Nb₅W₄Ta (space group P4/mmm, #123) was studied in HSE06, where its incompressibility equals 234 GPa.
Within PBEsol, LaAu₅ (space group F4̄3m, #216) is found to have an incompressibility of 134 GPa.